{"compound": "crystalline Mo3HfN4/a-ZrO2 stack, with 4.5 interfacial O atoms per nm²", "method": "DFT (r2SCAN)", "remark": "a learned potential made the glass", "workfunction of the detached gate metal [eV]": 6.015}
{"compound": "β-AlGa0.5In0.5O3/β-In0.25Al0.75GaO3 heterojunction on β-Ga2O3(−201)", "method": "a dielectric-dependent hybrid + spin-orbit coupling", "barrier height for electrons going from β-AlGa0.5In0.5O3 to β-In0.25Al0.75GaO3 [eV]": 0.208, "calculated Eg(β-AlGa0.5In0.5O3) [eV]": 5.128, "calculated Eg(β-In0.25Al0.75GaO3) [eV]": 5.527}
{"compound": "cubic cobalt aluminate (111)/hexagonal molybdenum disulfide (0001) heterostructure", "method": "r2SCAN+rVV10 with HSE06 band edges", "barrier height for holes going from CoAl2O4 to MoS2 [eV]": -1.08, "barrier height for electrons going from MoS2 to CoAl2O4 [eV]": 2.56}
{"compound": "tetragonal Ta2Ni(110) on top of silica(101) [P41212]", "method": "r2SCAN+rVV10 with HSE06 band edges", "remark": "this method failed a lab check: a barrier's change between two metals on one substrate", "barrier height ΦBn [eV]": 2.10, "barrier height ΦBp [eV]": 5.46}
{"compound": "crystalline tantalum nitride/a-HfO2 stack, with 4.5 interfacial O atoms per nm²", "method": "DFT (r2SCAN)", "remark": "a learned potential made the glass", "workfunction of the detached gate metal [eV]": 6.419}
{"compound": "film of cubic HfW2(100) on hexagonal Zr5Ge3(10-10)", "method": "r2SCAN+rVV10", "ideal work of separation (W_sep) [J/m^2]": 4.64, "minimum distance across the interface d_min [Å]": 2.61, "ΔΦ (HfW2 relative to Zr5Ge3) [eV]": 0.62}
{"compound": "a-Al0.6Nb0.4O1.9–gallium arsenide interface", "method": "dielectric-dependent PBE0", "remark": "a learned potential made the glass; this method failed its lab check", "calculated insulator band gap [eV]": 6.285}
{"compound": "a-SiO2/mostly crystalline HfO2 interface with a 75/25 Nb/Sr mixed-oxide layer", "method": "DFT (r2SCAN)", "remark": "a learned potential made the glass", "ΔVth [V]": -0.516, "thickness increase [Å]": 3.154, "ΔE per cation vs. crystalline oxide [eV]": -0.423}